We ran DFT (r2SCAN) on cobalt at the (112̄2)[11̄00] symmetric tilt grain boundary in hcp ruthenium (substitutional at the most compressed Ru site, one solute per 0.95 nm²) (remark: this method missed its lab check) and found that its ΔE_seg (bulk Ru substitutional reference, negative = exothermic segregation) is -0.11 eV.